Simulation summary

Task: estimate the optB88-vdW result for a (11-20)-oriented BaO6PtRu surface [P312, #149] (thickness t = 5.3 Å) (remark: doubtful: it includes the strain energy of another functional's geometry).
Answer: surface energy σ 0.93 J/m²

Task: estimate the LDA result for Al4PSb3 [R3m].
Answer: calculated max. energy gap near EF 0.231 eV and calculated energy gap between occupied and unoccupied states 0.231 eV

Task: estimate the GGA-PBEsol result for a neutral interstitial Cu atom (Cu(i)) in LaMnO6Sb [P312, #149] (27-atom host supercell, chemical potentials taken from the elemental phases).
Answer: defect formation enthalpy ΔHf 1.66 eV

Q: What does GGA-PBEsol give for Nb2GaN [P63/mmc]?
A: The cell volume per atom is 13.9 Å^3/atom.

Task: estimate the v2-sregTM result for a (110)-oriented IrO4Ti surface [I41md, #109] (thickness t = 6.9 Å).
Answer: work function 6.48 eV

Q: What does MEAM (force field) give for Co8Fe2MnNi [Cmm2, #35]?
A: The B0 is 198 GPa.

Task: estimate the r²SCAN result for GaMnRh2 [Fm-3m, #225].
Answer: cell volume per atom 13.6 Å^3/atom

Q: What does LDA give for a neutral Ca vacancy in Ca2NiAgC [P4/mmm] (30-atom cell)?
A: The N(E) within ~0.4 eV of EF is 0.390 states/eV per atom.

Q: What does OFR2 give for a neutral O vacancy (next to 2 Sc) in Ba3Sc2ZrO9 [P-3m1] (30-atom cell)?
A: The N(E) within ~0.4 eV of EF is 0.596 states/eV per atom.

Task: estimate the GGA-PBEsol result for AgAlY [P-6m2, #187].
Answer: C33 106.4 GPa, C44 44.30 GPa, Hill-averaged Poisson ratio 0.262, polycrystalline longitudinal sound velocity 4.923 km/s, isotropic aggregate VS 2.797 km/s and Debye temperature (elastic) 335.7 K

Task: estimate the r2SCAN+rVV10 result for a (11-20)-oriented AgAlCo2 surface [P-6m2, #187] (thickness t = 8.0 Å) (remark: doubtful: it includes the strain energy of another functional's geometry).
Answer: surface energy σ 1.69 J/m²

Task: estimate the MACE-MPA-0 (machine-learned potential) result for Nb at the Hf position (Nb(Hf)) in HfN4Ti2Zr [R-3m, #166] (1/4 substitution).
Answer: substitutional energy 1.55 eV

Task: estimate the r2SCAN+D3(BJ)-ATM result for a neutral P-site vacancy (V(P)) (site 1 of 4) in AsIn6P4Sb [C2, #5] (36-atom host supercell, chemical potentials taken from the elemental phases).
Answer: defect formation enthalpy ΔHf 2.75 eV

Task: estimate the PET-OMat-S (machine-learned potential) result for AgAlCd2S4 [I-42m, #121].
Answer: polycrystalline shear modulus in the Voigt-Reuss-Hill approximation 18.09 GPa, Hill-averaged Young's modulus 49.08 GPa, C11 72.21 GPa, C12 48.82 GPa, C13 50.21 GPa and C33 69.57 GPa

Task: estimate the r²SCAN result for a (11-20)-oriented Ag2Au3In4 surface [P3m1, #156] (thickness t = 6.7 Å).
Answer: average distance from each atom to its closest neighbor 2.753 Å, distance between the top and bottom atomic planes of the slab 5.039 Å and minimum nearest-neighbour distance 2.694 Å

Task: estimate the GGA-PBEsol result for neutral antisite Pt on the Pd sublattice (Pt(Pd)) (site 3 of 3) in Fe4Pd3Pt [Pmma, #51] (calculated in a cell of 32 atoms).
Answer: N(E) within ~0.4 eV of EF 0.797 states/eV per atom, spin polarization near EF -49.09 %, total magnetization of the cell 51.26 μB and maximum site-projected spin moment 2.935 μB

Q: What does r²SCAN give for a neutral Mo-site vacancy (V(Mo)) in Ge2Mo3SiTi3 [P31m, #157] (calculated in a cell of 27 atoms) (remark: doubtful: the result may have an error that comes from the set-up or the analysis)?
A: The average displacement of first-nearest-neighbor atoms away from the defect site is -0.155 Å.

Q: What does GGA-PBEsol give for a (100)-oriented AsClNbO5Rb surface [P4/nmm, #129] (thickness t = 6.7 Å)?
A: The calculated E_gap is 3.54 eV.

Task: estimate the rev-vdW-DF2 result for Cu at the Nb position (Cu(Nb)) in cubic Laves phase Cr2Nb (1/8 substitution) (remark: doubtful: it includes the strain energy of another functional's geometry).
Answer: substitutional energy 1.00 eV

Task: estimate the PBEsol+DMFT result for Cu7O12Y [Im-3, #204].
Answer: largest lasting magnetic moment of any d shell in the paramagnetic regime 0.157 μB and maximum short-time (τ = 0) d-shell moment 0.989 μB

Q: What does HSE12s give for Fe3Pt6MnNi2 [C2/m] (remark: not the ground state)?
A: The net spin moment is 1.64 μ_B/atom.

Task: estimate the BEEF-vdW result for the (10-10) surface of MgSn5 [P-62m] (4.9 Å film) (remark: doubtful).
Answer: N(E) within ~0.2 eV of EF 0.771 states/eV per atom

Q: What does vdW-DF2 give for a neutral In-site vacancy (V(In)) in In3La3Pt2Rh [P31m, #157] (27-atom host supercell, chemical potentials taken from the elemental phases) (remark: doubtful: it includes the strain energy of another functional's geometry)?
A: The defect formation enthalpy ΔHf is 0.85 eV.

Task: estimate the LDA result for Li2MgZnN2 [R3m].
Answer: calculated max. energy gap near EF 1.480 eV and calculated energy gap between occupied and unoccupied states 1.480 eV